{"compound": "AlF3 in amorphous form", "system": "ligand transfer F* + Hhfac → hfac* + HF, which hands hfac to a top Al atom (originally bonded to 5 F), 1.39 nm² cell", "method": "RPBE//r2SCAN+rVV10", "remark": "not checked against measurements; one site of one small amorphous model", "E_ads of the reactant prior to reaction (more negative = stronger binding) [eV]": -0.37, "energy of reaction from the isolated reactants to the adsorbed products, without desorption [eV]": 1.11, "energy of reaction from isolated reactants to desorbed products, with the surface in its most stable structure found [eV]": 0.28}
{"compound": "Mo surface vacancy on bcc Mo(321)", "system": "ideal cut", "method": "r2SCAN + transition-state theory with r2SCAN vibrations", "remark": "this method missed its lab check on pure metals' adatoms", "decimal logarithm of the defect diffusivity in cm²/s for surface migration along [-111] at 300 °C": -11.2, "log10 surface mass diffusivity δD [cm³/s], [-111] direction, 100 °C": -31.6, "log10 surface mass diffusivity δD [cm³/s], [-111] direction, 300 °C": -23.9, "log10 surface mass diffusivity δD [cm³/s], [-111] direction, 400 °C": -21.8}
{"compound": "gas-phase reaction Zn(dmp)2 → Zn(dmp) + dmp", "system": "dmp: 3-dimethylaminopropyl", "method": "r2SCAN-D4//PBE0-D3(BJ)", "remark": "not checked against measurements", "ΔH_diss(298 K) of the bond [kJ/mol]": 300.8}
{"compound": "solid Cr(hfac)3", "system": "molecular crystal, space group P21/c, 4 formula units per primitive cell", "method": "r2SCAN-D4//rev-vdW-DF2", "remark": "the same calculation in rev-vdW-DF2 missed its lab check on differences between like compounds", "static energy of sublimation ΔE_sub, phonons and molecular vibrations excluded [kJ/mol]": 125.6, "approximate solid-to-gas enthalpy change at 298 K (static energy change − 2RT) [kJ/mol]": 120.6, "ΔE_disp (D4 part of the static sublimation energy) [kJ/mol]": 78.5}
{"compound": "InGaZnO4 in a low-density amorphous state at 4.75 g/cm³", "system": "O atom (bonded to 1 In, 1 Ga and 2 Zn; 2.89 Å from the defect) at interstitial H (charge -1; as a hydroxyl; nearest metals Ga at 2.5 Å, Zn at 2.5 Å, Ga at 2.9 Å, Zn at 2.9 Å and Zn at 3.2 Å)", "method": "r²SCAN", "remark": "such values missed their lab check; a learned potential made the glass; metals trap two of the electrons, and in HSE06 such forms are almost never as stable as charge +1; includes a lasting rearrangement of the glass", "¹⁷O quadrupole coupling C_Q (eQV_zz/h) [MHz]": -2.68, "electric-field-gradient (EFG) asymmetry η": 0.67}
{"compound": "decomposition SiHF* → SiH* + F* over Si-terminated IrSi(011), indexed with b < a < c", "method": "harmonic transition-state theory on rev-vdW-DF2", "remark": "this method missed its lab check on barriers", "200 °C forward rate constant, log10(k/s⁻¹)": 8.4, "300 °C forward rate constant, log10(k/s⁻¹)": 9.1, "400 °C forward rate constant, log10(k/s⁻¹)": 9.6, "log10 of the backward rate constant in site⁻¹ s⁻¹ at 300 °C and unit coverages": 9.2}
{"compound": "hydrogenated amorphous silicon carbon nitride (SiCN:H) with 39 at.% H (model composition Si36N22C28H54)", "system": "reaction Si-H + H2 → Si-H + H2 of one molecule with one Si-H bond, at one 1.49 Å bond picked for a low transition state, with the attacked Si bonded to 1 H, 2 N and 1 C, and the leaving H to 1 Si", "method": "rev-vdW-DF2 on r2SCAN+rVV10 geometries", "remark": "barely checked against measurements; the glass is a bond-switching model; other bonds change too; probably about 0.2 eV too low, to judge by coupled cluster on molecules", "ΔE‡ (relative to the separated gas molecule and glass) [eV]": 2.23, "barrier to reaction from the molecule's energetically most favourable state beside the bond [eV]": 2.37}
{"compound": "hydrogen loss from EtCp on Ni(111) (EtCp_ad → cyclo[C(CHCH3)CHCHCHCH]_ad + H_ad)", "method": "RPBE//rev-vdW-DF2", "remark": "not checked against measurements", "energy change of the surface reaction, each species adsorbed on its own [eV]": 0.04}
{"compound": "gas-phase reaction [AlCl2(OiPr)]2 → 2 AlCl2(OiPr)", "method": "ωB97M-V//PBE0-D3(BJ)", "remark": "not checked against measurements", "enthalpy of dissociation at 298 K [kJ/mol]": 309.5, "reaction free energy at 298 K and 1 bar [kJ/mol]": 244, "reaction free energy at 500 K and 1 bar [kJ/mol]": 198, "reaction free energy at 700 K and 1 bar [kJ/mol]": 153}
{"compound": "Mg-substituted wurtzite ZnO (66.7% cation-site substitution)", "system": "(0001) film at -3% biaxial strain, one quasi-random Mg32Zn16O48 cell", "method": "r²SCAN", "remark": "not checked against measurements", "clamped static relative permittivity perpendicular to the c axis": 6.00, "static relative permittivity εr along c at constant strain": 6.68}
{"compound": "Ga_i in a-SiCN:H ([H] = 39 at.%)", "system": "charge +1, mean over cells' lowest sites", "method": "r²SCAN", "remark": "this method missed its lab check; the glass is a bond-switching model", "dNN of Ga [Å]": 1.99}
{"compound": "LiF(100)", "system": "reaction Li* + F* + pyridine(g) → Li vacancy + LiF(py)(g) (py = pyridine) at a top Li atom (originally bonded to 5 F), 1.18 nm² cell", "method": "rev-vdW-DF2//r2SCAN+rVV10", "remark": "not checked against measurements", "ΔE_overall per atom removed [eV]": 2.86}
{"compound": "abstraction reaction MoCl4 + SiH3 → MoCl3 + SiH3Cl in the gas phase", "method": "PW6B95-D3(BJ)//ωB97X-D3(BJ)", "remark": "the same calculation in ωB97M-V missed its lab check on activation energies", "ΔH‡(298 K) from separated reactants on the quartet surface [kJ/mol]": -50.5}
{"compound": "OH-terminated amorphous SiO2 (4.1 OH nm⁻²)", "system": "HfCl4 adsorbed on a full inhibitor layer of 1,3-diisopropylimidazol-2-ylidene (bound by IiPr + H* → C9H17N2*; 0.7 per nm²), 1.45 nm² cell, gas at 10 Pa", "method": "transition-state theory on ωB97M-V//r2SCAN+rVV10", "remark": "not checked against measurements; one patch of a glass that a learned potential made; the slab has a lower form; with estimated vibrations", "log10 θeq of the intact molecule at 250 °C, neglecting reactions": 0.0}
{"compound": "OH on H-terminated 4H-SiC(0001), all top-layer Si dangling bonds capped by H", "system": "coverage 1.02 per nm², intact", "method": "RPBE-D3//r2SCAN+rVV10", "remark": "not checked against measurements; a self-trapped state could be lower; the gap nearly closes, so it's sensitive to the cell and method; at best metastable, as a reacted form is lower in r2SCAN+rVV10", "E_ads (negative for stable adsorption) [eV]": -0.33}
{"compound": "NH2 adsorbed on a free sheet of graphene", "system": "coverage 0.77 per nm², intact", "method": "r2SCAN+rVV10", "d_min(N_ads-C_surf) [Å]": 1.51, "largest N-H bond length change upon adsorption [Å]": -0.008}
{"compound": "Si (elemental silicon)", "space_group": "Fd-3m", "system": "ordered alloy with Sb substituting for 1 of 16 Si atoms, neutral Si15Sb cell of symmetry F-43m, in tension along [111], other stresses relaxed", "method": "r²SCAN", "minimum Si–Si distance at maximum stress among atoms that are neighbors in the unstrained crystal [Å]": 2.35, "maximum Si-Si distance at maximum stress among pairs that are neighbors at zero strain [Å]": 2.81, "shortest Si–Sb bond length at peak stress among bonds present in the unstrained crystal [Å]": 2.59, "maximum Si–Sb bond length at peak stress (bonds as defined in the unstrained crystal) [Å]": 2.92}
{"compound": "bulk SiGe (F-43m) in which 3.12% of the germanium sites are occupied by gallium (impurity density 7.3×10²⁰ cm⁻³)", "system": "ordered alloy, periodic array of neutral dopants, at the undoped r2SCAN lattice", "method": "r²SCAN", "remark": "not checked against measurements", "mean lattice strain Δa/a on cell relaxation [%]": 0.014, "dopant lattice expansion coefficient β = (Δa/a)/N [Å^3]": 0.19, "theoretical lattice-strain component of ΔEg upon doping [eV]": 0.001}
{"compound": "interstitial H in amorphous In-Ga-Zn oxide (In:Ga:Zn = 1:2:1)", "system": "charge -1, as a hydroxyl whose O is bonded to Ga at 1.89 Å, In at 2.31 Å, with the next O 1.6 Å from H", "method": "r²SCAN", "remark": "a learned potential made the glass; this method's wavenumbers just missed their lab check", "O-H stretching mode frequency (harmonic) [1/cm]": 2948, "d(O–H) [Å]": 1.003, "Bader charge on H [e]": 0.61}
{"compound": "bixbyite diindium trioxide", "system": "C_O-C_O associate, charge +4, C1 symmetry, atom: the defect's C nearest to C, with 1 C, 3 In and 2 O as neighbours", "method": "r²SCAN", "remark": "further local modes may be missing", "Einstein frequency along the stiffest axis (all other atoms fixed) [1/cm]": 1001, "single-atom vibrational frequency along the axis of intermediate stiffness with all other atoms frozen [1/cm]": 735, "Einstein wavenumber along the softest principal axis (all other atoms fixed) [1/cm]": 484}
{"compound": "reaction Ru(tmm)(CO)3* → Ru(tmm)(CO)2* + CO* on Ru(0001) precovered with 7.5 H per nm²", "system": "1.59 nm² cell, tmm: trimethylenemethane", "method": "harmonic transition-state theory on rev-vdW-DF2", "remark": "this method missed its lab check on clean surfaces' barriers; no saddle, as the path falls straight to the products; may be too fast, as any rise to the separated fragments isn't counted", "log₁₀ of the reaction probability per gas-surface collision at 300 °C, without blocking by the layer": 0.0}
{"compound": "Si27C18O45H54 supercell representing low-k OSG (SiCOH) with 2 terminal methyls per 3 Si", "system": "one Kr atom, at one cell's lowest site, centred 2.77 Å from the nearest atom of the undisturbed glass, closest contact Kr to H 2.90 Å, at rest", "method": "r2SCAN+rVV10", "remark": "the glass is a bond-switching model", "Kr Bader charge [e]": 0.01, "max. glass-atom displacement [Å]": 0.20, "glass strain energy [eV]": 0.01}
{"compound": "amorphous indium gallium zinc oxide with an atomic ratio of In:Ga:Zn = 2:1:2", "system": "Ga atom (bonded to 4 O; 3.91 Å from the defect) at interstitial H (charge -1; as H on metal; nearest metals Zn at 1.6 Å, In at 2.0 Å, Zn at 2.8 Å, Zn at 3.5 Å and Zn at 3.6 Å)", "method": "HSE06 on r2SCAN geometries", "remark": "such values missed their lab check; a learned potential made the glass; usually not the lowest form at this charge", "⁷¹Ga quadrupole coupling constant (C_Q) [MHz]": 23.9}
{"compound": "bare W(110) surface", "system": "Si2Cl6 adsorbed on a full inhibitor layer of butanethiol (bound by BuSH → C4H9* + S* + ½ H2; 2.7 per nm²), less one molecule per cell,, 1.48 nm² cell", "method": "r2SCAN+rVV10", "d(Cl_ads–W_surf), shortest [Å]": 2.90, "height of the precursor Si atom above the topmost heavy atom of the undisturbed layer [Å]": 1.3, "net molecular charge in the adsorbed state (Bader partitioning) [e]": -0.12}
{"compound": "isolated neutral Ne–Si atom pair", "system": "lowest electronic state found, the interaction energy over the bare nuclei's repulsion", "method": "scalar-relativistic r2SCAN", "remark": "not checked against measurements", "screening function at an interatomic distance of 2.4 Å": 0.000120, "screening function at an interatomic distance of 2.6 Å": 3.6e-05, "screening function at an interatomic distance of 2.8 Å": -4.4e-06}
{"compound": "Pt3 cluster adsorbed on monolayer WSe2", "system": "lowest heaped or upright form", "method": "r2SCAN+rVV10", "r_min(Pt-Pt) within the cluster [Å]": 2.44, "closest contact with a surface Se atom [Å]": 2.37, "net atomic charge summed over the cluster, Bader method [e]": -0.17, "net spin magnetization of the cluster by Hirshfeld partitioning [μ_B]": 0.0, "cluster–substrate binding energy excluding the relaxation of the detached cluster (positive = bound) [eV]": 2.97}
{"compound": "otherwise clean Ge0.875Sn0.125(001)-2×1, strained to the lattice of Ge (−1.9%)", "system": "reaction H* + H* → H2(g) (recombinative desorption) at the two atoms of one dimer (Ge-H and Ge-H), 2.56 nm² cell", "method": "r2SCAN+rVV10", "remark": "one random arrangement of the alloy; other bonds change too; the surface rearranged as it relaxed", "d(H–H) at the TS (bond formed) [Å]": 1.10, "transition-state interatomic distance of the Ge–H bond broken in the reaction, smaller of two values [Å]": 1.69, "TS bond length of the longer of the two Ge–H bonds that are cleaved [Å]": 1.96, "lower limit of the transition-state imaginary frequency [1/cm]": 1174}
{"compound": "reaction Ni(dmap)2(g) + 2 SiH3Cl(g) → NiSi2(s) + 2 CH3N(CH3)CH2C(CH3)O(g) + 3 H2(g) + 2 HCl(g)", "system": "dmap: 1-dimethylamino-2-propoxide", "method": "CCSD(T) with measured sublimation enthalpies and rev-vdW-DF2's formation energy of the solid", "reaction enthalpy ΔH at T = 298 K [eV]": 1.33}
{"compound": "m-hafnium(IV) oxide", "system": "P_O defect, in its lowest form at each charge", "method": "r²SCAN", "remark": "not checked against measurements", "lowest principal value of the elastic dipole tensor for q = -1, EF = E_VBM (positive = expansive) [eV]": -2.8, "elastic dipole tensor, middle principal component, q = -1, EF at VBM, positive if the defect expands the lattice [eV]": 11.5, "largest elastic dipole eigenvalue at charge -1, Fermi energy at the valence-band maximum (positive if the lattice expands) [eV]": 25.9}
{"compound": "isolated neutral He–In atom pair", "system": "lowest electronic state found, relative to the separate atoms", "method": "scalar-relativistic CCSD(T)", "remark": "not checked against measurements", "V(r = 0.7 Å) [eV]": 83.62, "V(r = 0.8 Å) [eV]": 53.99, "V(r = 0.9 Å) [eV]": 35.08, "V(r = 1 Å) [eV]": 22.88, "V(r = 1.1 Å) [eV]": 15.06, "V(r = 1.2 Å) [eV]": 10.05}
{"compound": "product-complex minimum on the gas-phase potential energy surface for SiCl(CH3)3 + Si(O)(OSiH3)3 → SiCl(CH2)(CH3)2 + Si(OH)(OSiH3)3", "system": "doublet; second reactant: a molecular model of a non-bridging oxygen, which is an Si-O radical; surface modeled: silica", "method": "ωB97X-D3(BJ)", "relative entropy at 298 K and 1 bar (vs. separated reactants) [J/(mol K)]": -185.2, "Hirshfeld charge of the first reactant fragment [e]": 0.26, "net spin population on the first reactant fragment": 0.99}
{"compound": "aqueous Ge–O cleavage reaction between F⁻ and Ge(OH)3-OSi(OH)3 (a molecular model of the oxide of SiGe)", "system": "3 further explicit waters, etchant at 1 mol/L, associative path", "method": "PBE0-D3(BJ)/SMD//B3LYP-D4", "remark": "this method missed its lab check; the change with temperature is unreliable", "per-bond log10 TST rate (rate in s⁻¹) for 1 M etchant at T = 80 °C": 4.1}